Calculated properties

Crystal & Symmetry & Theory & Result & lab value \\
\hline
hexagonal Mg3AgAl3Si2 & P-62m, no. 189 & DFT-r2SCAN & density 3.32 g/cm3; energy relative to the most stable decomposition products 23 meV per atom; crystal binding energy relative to isolated atoms 3.22 eV per atom; density of states at the Fermi energy 0.27 per eV per atom & - \\
orthorhombic Na2CaCdAs2 & Pmc21, no. 26 & DFT-r2SCAN & density 4.09 g/cm3; energy relative to the most stable decomposition products -50 meV per atom; crystal binding energy relative to isolated atoms 2.67 eV per atom & - \\
BaPdBiSb & Cmcm & DFT-PBEsol & density 8.33 g/cm3; density of states at the Fermi energy 0.33 per eV per atom & - \\
orthorhombic Sc3BeC4 & Immm, no. 71 & DFT-r2SCAN & density 3.62 g/cm3; energy relative to the most stable decomposition products 46 meV per atom; crystal binding energy relative to isolated atoms 6.29 eV per atom; density of states at the Fermi energy 0.29 per eV per atom & - \\
monoclinic Ca2TiGeO6 & P21/c, no. 14 & DFT-r2SCAN & density 4.58 g/cm3; energy relative to the most stable decomposition products 27 meV per atom; crystal binding energy relative to isolated atoms 5.94 eV per atom & - \\
tetragonal LiBaHS & P4/nmm, no. 129 & DFT-r2SCAN & density 3.72 g/cm3; crystal binding energy relative to isolated atoms 3.65 eV per atom & - \\
KN3 & Pnnm & r2SCAN+rVV10 & density 1.77 g/cm3; crystal binding energy relative to isolated atoms 4.03 eV per atom & KN3 (body-centred tetragonal, I4/mcm): density 2.04 g/cm³ \\
orthorhombic SrLu2O(BO3)2 & Pnma, no. 62 & DFT-r2SCAN & density 5.80 g/cm3; energy relative to the most stable decomposition products 80 meV per atom; crystal binding energy relative to isolated atoms 6.82 eV per atom & - \\